First-principles data

SnSe, ultrathin sheet by DFT (PBEsol) -> cell length a 4.230 Å, unit-cell parameter b 4.239 Å, mean nearest-neighbour distance 2.685 Å, separation of the outermost nuclei along the surface normal 2.711 Å
KAuO2 (Cmcm, No. 63), +2% strain applied along the [001] axis by DFT (PBE) -> cell length a 4.496 Å, unit-cell parameter b 11.94 Å, c-axis lattice parameter 6.193 Å, theoretical density 5.357 g cm⁻³, mean nearest-neighbour distance 2.205 Å, shortest K–neighbor distance in the first coordination shell 2.720 Å; vs measured: unstrained KAuO2 (Pmmm): density = 7.06 g/cm³ (X-ray powder diffraction)
15R-SiC (R3m), +1.5% biaxial strain in the (0001) plane, other dimensions held by GFN1-xTB (tight binding) -> electron band mass 0.56 m0; vs measured: unstrained SiC (15R, R3m): electron mass = 1 m_e
Cd4HfSnO8 (P2/m, No. 10) by DFT (PBEsol) -> electron band mass 0.16 m0
HfSi2O6 (C222, No. 21) by DFT (PBE) -> cell volume per atom 17.2 Å3/atom
MgSnO2 (Pmm2), Pmm2 order with 67% unlike pairs by r2SCAN+D3(BJ) -> theoretical density 4.392 g cm⁻³, mean nearest-neighbour distance 2.033 Å, cell length a 5.451 Å, unit-cell parameter b 5.457 Å, c-axis lattice parameter 8.897 Å
TiAl3 (Pmm2) by PET-OMat-S (machine-learned potential) -> relative total energy (C2/m phase taken as zero) -85.90 meV atom⁻¹
LiH2OCl (Cmcm, No. 63) by WC -> calculated band gap Eg 5.65 eV
AgCu2Sn (Amm2), -1.5% biaxial strain in the (100) plane by DFT (PBEsol) -> cell volume per atom 15.2 Å3/atom
ordered Ge0.25Si0.75O2 (R3m, No. 160) by DFT (PBE) -> enthalpy of formation -2.46 eV atom⁻¹
D03 Fe3Al by WC -> near-Fermi-level density of states (DOS, window half-width ≈ 0.2 eV) 0.899 states/eV per atom, average Fermi velocity 2.347 10⁵ m/s, spin polarisation near the Fermi level -25.97 %, maximum atom-resolved spin moment 2.281 Bohr magnetons; vs measured: ordered moment = 1.46 μB (D03, for Fe, 298 K, A site, neutron diffraction)
Bi2InSb3Se9, ultrathin sheet by PBE+D3(BJ) (remark: doubtful) -> electron affinity 4.62 eV
PtCoOSe (R3m, No. 160) by PW91 (remark: doubtful) -> near-Fermi-level density of states (DOS, window half-width ≈ 0.2 eV) 0.490 states/eV per atom
SnP2S6, sheet, +1% biaxial strain in its plane by DFT (PBE) -> electron affinity 5.05 eV
TiRu2IrO8 (Pmmm, No. 47), cell parameters taken from HfRu2IrO8 by DFT (PBE) -> mean nearest-neighbour distance 2.009 Å, ⟨d⟩ from the Ti site to its 6 NNs 2.019 Å
MnFeCo6 (P4/mmm, No. 123) by DFT (PBE) -> theoretical density 8.739 g cm⁻³, mean nearest-neighbour distance 2.495 Å, cell length a 3.538 Å, c-axis lattice parameter 7.049 Å, ⟨d⟩ from the Co site to its 12 NNs 2.499 Å